With transition-state theory on r2SCAN-D4//PBE0-D3(BJ), we obtain for the gas-phase reaction Ru(EtCp)(dmpd) + NH3 → Ru(dmpd)(NH2) + EtCpH (dmpd: 2,4-dimethylpentadienyl) (remark: not checked against measurements; the saddle lies below the separated products; the barrier from the reactants' complex may be much higher) a log10 of the rate per molecule in s⁻¹ at a co-reactant partial pressure of 100 Pa and 200 °C of -15.2, a log10 of the rate per molecule in s⁻¹ at a co-reactant partial pressure of 100 Pa and 300 °C of -11.6 and a log10 of the rate per molecule in s⁻¹ at a co-reactant partial pressure of 100 Pa and 400 °C of -9.6.
Calculations on the gas-phase reaction WOF4 + H2 → W(O)HF3 + HF with transition-state theory on CCSD(T)//PBE0-D3(BJ) (remark: not checked against measurements) yield a log10 of the rate per molecule in s⁻¹ at a co-reactant partial pressure of 100 Pa and 200 °C of -14.0, a log10 of the rate per molecule in s⁻¹ at a co-reactant partial pressure of 100 Pa and 300 °C of -10.8 and a log10 of the rate per molecule in s⁻¹ at a co-reactant partial pressure of 100 Pa and 400 °C of -8.6.
Calculations on the gas-phase reaction GeCl4 + HF → GeFCl3 + HCl with transition-state theory on CCSD(T)//PBE0-D3(BJ) (remark: not checked against measurements; the barrier from the reactants' complex may be much higher) yield a log10 of the rate per molecule in s⁻¹ at a co-reactant partial pressure of 100 Pa and 200 °C of -10.9, a log10 of the rate per molecule in s⁻¹ at a co-reactant partial pressure of 100 Pa and 300 °C of -8.4 and a log10 of the rate per molecule in s⁻¹ at a co-reactant partial pressure of 100 Pa and 400 °C of -6.7.
With transition-state theory on ωB97M(2)//PBE0-D3(BJ), we obtain for the gas-phase reaction Zr(NEt2)4 + NH3 → Zr(NH2)(NEt2)3 + HNEt2 (remark: not checked against measurements; the barrier from the reactants' complex may be much higher) a log10 of the rate per molecule in s⁻¹ at a co-reactant partial pressure of 100 Pa and 200 °C of -1.5, a log10 of the rate per molecule in s⁻¹ at a co-reactant partial pressure of 100 Pa and 300 °C of -0.9 and a log10 of the rate per molecule in s⁻¹ at a co-reactant partial pressure of 100 Pa and 400 °C of -0.5.
Calculations on the gas-phase reaction TaBr5 + SiH4 → TaHBr4 + SiH3Br with transition-state theory on PBE0-D3(BJ) (remark: not checked against measurements) yield a log10 of the rate per molecule in s⁻¹ at a co-reactant partial pressure of 100 Pa and 200 °C of -4.0, a log10 of the rate per molecule in s⁻¹ at a co-reactant partial pressure of 100 Pa and 300 °C of -2.8 and a log10 of the rate per molecule in s⁻¹ at a co-reactant partial pressure of 100 Pa and 400 °C of -2.0.
Calculations on the gas-phase reaction AsH3 + NH3 → AsH2(NH2) + H2 with transition-state theory on PBE0-D3(BJ) (remark: not checked against measurements; the barrier from the reactants' complex may be much higher) yield a log10 of the rate per molecule in s⁻¹ at a co-reactant partial pressure of 100 Pa and 200 °C of -22.0, a log10 of the rate per molecule in s⁻¹ at a co-reactant partial pressure of 100 Pa and 300 °C of -17.6 and a log10 of the rate per molecule in s⁻¹ at a co-reactant partial pressure of 100 Pa and 400 °C of -14.4.
With transition-state theory on ωB97M-V, we obtain for the gas-phase reaction MoBr4 + H2 → MoHBr3 + HBr (remark: not checked against measurements; oxidative addition wasn't searched) a log10 of the rate per molecule in s⁻¹ at a co-reactant partial pressure of 100 Pa and 200 °C of -8.6, a log10 of the rate per molecule in s⁻¹ at a co-reactant partial pressure of 100 Pa and 300 °C of -6.2 and a log10 of the rate per molecule in s⁻¹ at a co-reactant partial pressure of 100 Pa and 400 °C of -4.5.
With transition-state theory on ωB97M-V//PBE0-D3(BJ), we obtain for the gas-phase reaction RhCp(CO)2 + NH3 → Rh(NH2)(CO)2 + CpH (remark: not checked against measurements; the saddle lies below the separated products; the barrier from the reactants' complex may be much higher) a log10 of the rate per molecule in s⁻¹ at a co-reactant partial pressure of 100 Pa and 200 °C of -12.7, a log10 of the rate per molecule in s⁻¹ at a co-reactant partial pressure of 100 Pa and 300 °C of -10.1 and a log10 of the rate per molecule in s⁻¹ at a co-reactant partial pressure of 100 Pa and 400 °C of -8.2.
Calculations on the gas-phase reaction Si(OEt)4 + NH3 → Si(NH2)(OEt)3 + EtOH with transition-state theory on ωB97M(2)//PBE0-D3(BJ) (remark: not checked against measurements; the barrier from the reactants' complex may be much higher) yield a log10 of the rate per molecule in s⁻¹ at a co-reactant partial pressure of 100 Pa and 200 °C of -11.7, a log10 of the rate per molecule in s⁻¹ at a co-reactant partial pressure of 100 Pa and 300 °C of -9.3 and a log10 of the rate per molecule in s⁻¹ at a co-reactant partial pressure of 100 Pa and 400 °C of -7.5.
With transition-state theory on ωB97M(2)//PBE0-D3(BJ), we obtain for the gas-phase reaction SbBr3 + HF → SbFBr2 + HBr (remark: not checked against measurements; the barrier from the reactants' complex may be much higher) a log10 of the rate per molecule in s⁻¹ at a co-reactant partial pressure of 100 Pa and 200 °C of -4.2, a log10 of the rate per molecule in s⁻¹ at a co-reactant partial pressure of 100 Pa and 300 °C of -2.9 and a log10 of the rate per molecule in s⁻¹ at a co-reactant partial pressure of 100 Pa and 400 °C of -2.0.
Calculations on the gas-phase reaction WCl5 + H2 → WHCl4 + HCl with transition-state theory on ωB97M(2)//PBE0-D3(BJ) (remark: not checked against measurements; spin-orbit coupling is treated only roughly) yield a log10 of the rate per molecule in s⁻¹ at a co-reactant partial pressure of 100 Pa and 200 °C of -8.1, a log10 of the rate per molecule in s⁻¹ at a co-reactant partial pressure of 100 Pa and 300 °C of -5.9 and a log10 of the rate per molecule in s⁻¹ at a co-reactant partial pressure of 100 Pa and 400 °C of -4.5.
Calculations on the gas-phase reaction Sn(tBu)(NMe2)3 + HF → SnF(NMe2)3 + isobutane with transition-state theory on ωB97M(2)//PBE0-D3(BJ) (remark: not checked against measurements; the barrier from the reactants' complex may be much higher) yield a log10 of the rate per molecule in s⁻¹ at a co-reactant partial pressure of 100 Pa and 200 °C of -9.6, a log10 of the rate per molecule in s⁻¹ at a co-reactant partial pressure of 100 Pa and 300 °C of -7.5 and a log10 of the rate per molecule in s⁻¹ at a co-reactant partial pressure of 100 Pa and 400 °C of -6.0.
Calculations on the gas-phase reaction Rh(acac)(cod) + H2 → RhH(cod) + Hacac (acac: acetylacetonato, cod: 1,5-cyclooctadiene) with transition-state theory on CCSD(T)//PBE0-D3(BJ) (remark: not checked against measurements; the saddle lies below the separated products; oxidative addition wasn't searched) yield a log10 of the rate per molecule in s⁻¹ at a co-reactant partial pressure of 100 Pa and 200 °C of -9.2, a log10 of the rate per molecule in s⁻¹ at a co-reactant partial pressure of 100 Pa and 300 °C of -6.5 and a log10 of the rate per molecule in s⁻¹ at a co-reactant partial pressure of 100 Pa and 400 °C of -4.9.
With transition-state theory on r2SCAN-D4//PBE0-D3(BJ), we obtain for the gas-phase reaction VCl4 + HF → VFCl3 + HCl (remark: not checked against measurements; the barrier from the reactants' complex may be much higher) a log10 of the rate per molecule in s⁻¹ at a co-reactant partial pressure of 100 Pa and 200 °C of -0.2, a log10 of the rate per molecule in s⁻¹ at a co-reactant partial pressure of 100 Pa and 300 °C of 0.4 and a log10 of the rate per molecule in s⁻¹ at a co-reactant partial pressure of 100 Pa and 400 °C of 0.8.
With transition-state theory on ωB97M(2)//PBE0-D3(BJ), we obtain for the gas-phase reaction Co(MeCp)(CO)2 + H2 → CoH(CO)2 + MeCpH (remark: not checked against measurements; the saddle lies below the separated products; far from the other functionals; a ground state's spin is unsure; the products need a change of spin; oxidative addition wasn't searched) a log10 of the rate per molecule in s⁻¹ at a co-reactant partial pressure of 100 Pa and 200 °C of -33.8, a log10 of the rate per molecule in s⁻¹ at a co-reactant partial pressure of 100 Pa and 300 °C of -25.9 and a log10 of the rate per molecule in s⁻¹ at a co-reactant partial pressure of 100 Pa and 400 °C of -20.3.
With transition-state theory on ωB97M-V//PBE0-D3(BJ), we obtain for the gas-phase reaction Nb(OEt)5 + H2O → Nb(OH)(OEt)4 + EtOH (remark: not checked against measurements; the saddle lies below the separated products; the reactants first form a complex; the barrier from the reactants' complex may be much higher) a log10 of the rate per molecule in s⁻¹ at a co-reactant partial pressure of 100 Pa and 200 °C of 3.3, a log10 of the rate per molecule in s⁻¹ at a co-reactant partial pressure of 100 Pa and 300 °C of 3.0 and a log10 of the rate per molecule in s⁻¹ at a co-reactant partial pressure of 100 Pa and 400 °C of 2.8.
Calculations on the gas-phase reaction SiH4 + NH3 → SiH3(NH2) + H2 with transition-state theory on ωB97M(2)//PBE0-D3(BJ) (remark: not checked against measurements; the barrier from the reactants' complex may be much higher) yield a log10 of the rate per molecule in s⁻¹ at a co-reactant partial pressure of 100 Pa and 200 °C of -16.3, a log10 of the rate per molecule in s⁻¹ at a co-reactant partial pressure of 100 Pa and 300 °C of -12.8 and a log10 of the rate per molecule in s⁻¹ at a co-reactant partial pressure of 100 Pa and 400 °C of -10.3.
With transition-state theory on r2SCAN-D4//PBE0-D3(BJ), we obtain for the gas-phase reaction Nb(OtBu)5 + NH3 → Nb(NH2)(OtBu)4 + tBuOH (remark: not checked against measurements; the saddle lies below the separated products; the barrier from the reactants' complex may be much higher) a log10 of the rate per molecule in s⁻¹ at a co-reactant partial pressure of 100 Pa and 200 °C of -0.4, a log10 of the rate per molecule in s⁻¹ at a co-reactant partial pressure of 100 Pa and 300 °C of -0.1 and a log10 of the rate per molecule in s⁻¹ at a co-reactant partial pressure of 100 Pa and 400 °C of 0.1.
Calculations on the gas-phase reaction SiH2(NMe2)2 + H2O → SiH2(NMe2)(OH) + HNMe2 with transition-state theory on ωB97M(2)//PBE0-D3(BJ) (remark: not checked against measurements; the barrier from the reactants' complex may be much higher) yield a log10 of the rate per molecule in s⁻¹ at a co-reactant partial pressure of 100 Pa and 200 °C of -5.4, a log10 of the rate per molecule in s⁻¹ at a co-reactant partial pressure of 100 Pa and 300 °C of -4.1 and a log10 of the rate per molecule in s⁻¹ at a co-reactant partial pressure of 100 Pa and 400 °C of -3.1.
Calculations on the gas-phase reaction Mg(iPr-amd)2 + H2O → Mg(OH)(iPr-amd) + HiPr-amd (iPr-amd: N,N'-diisopropylacetamidinato) with transition-state theory on r2SCAN-D4//ωB97M-V (remark: not checked against measurements; the saddle lies below the separated products; the reactants first form a complex; a lower saddle may have been missed; the barrier from the reactants' complex may be much higher) yield a log10 of the rate per molecule in s⁻¹ at a co-reactant partial pressure of 100 Pa and 200 °C of 3.9, a log10 of the rate per molecule in s⁻¹ at a co-reactant partial pressure of 100 Pa and 300 °C of 5.0 and a log10 of the rate per molecule in s⁻¹ at a co-reactant partial pressure of 100 Pa and 400 °C of 5.1.
With transition-state theory on CCSD(T)//PBE0-D3(BJ), we obtain for the gas-phase reaction RuCl3 + SiH4 → RuHCl2 + SiH3Cl (remark: not checked against measurements; the program warned about an electronic state; the reactants first form a complex; oxidative addition wasn't searched) a log10 of the rate per molecule in s⁻¹ at a co-reactant partial pressure of 100 Pa and 300 °C of 6.3 and a log10 of the rate per molecule in s⁻¹ at a co-reactant partial pressure of 100 Pa and 400 °C of 5.8.
With transition-state theory on CCSD(T)//PBE0-D3(BJ), we obtain for the gas-phase reaction GeMe4 + NH3 → GeMe3(NH2) + CH4 (remark: not checked against measurements; the barrier from the reactants' complex may be much higher) a log10 of the rate per molecule in s⁻¹ at a co-reactant partial pressure of 100 Pa and 200 °C of -23.0, a log10 of the rate per molecule in s⁻¹ at a co-reactant partial pressure of 100 Pa and 300 °C of -18.4 and a log10 of the rate per molecule in s⁻¹ at a co-reactant partial pressure of 100 Pa and 400 °C of -15.1.
With transition-state theory on CCSD(T)//ωB97M-V, we obtain for the gas-phase reaction SrCp2 + NH3 → SrCp(NH2) + CpH (remark: not checked against measurements; the saddle lies below the separated products; the barrier from the reactants' complex may be much higher) a log10 of the rate per molecule in s⁻¹ at a co-reactant partial pressure of 100 Pa and 200 °C of -8.9, a log10 of the rate per molecule in s⁻¹ at a co-reactant partial pressure of 100 Pa and 300 °C of -5.9 and a log10 of the rate per molecule in s⁻¹ at a co-reactant partial pressure of 100 Pa and 400 °C of -4.2.
Calculations on the gas-phase reaction Al(iPr)3 + HF → Al(iPr)2F + C3H8 with transition-state theory on CCSD(T)//PBE0-D3(BJ) (remark: not checked against measurements; the reactants first form a complex; the barrier from the reactants' complex may be much higher) yield a log10 of the rate per molecule in s⁻¹ at a co-reactant partial pressure of 100 Pa and 200 °C of 4.2, a log10 of the rate per molecule in s⁻¹ at a co-reactant partial pressure of 100 Pa and 300 °C of 3.9 and a log10 of the rate per molecule in s⁻¹ at a co-reactant partial pressure of 100 Pa and 400 °C of 3.6.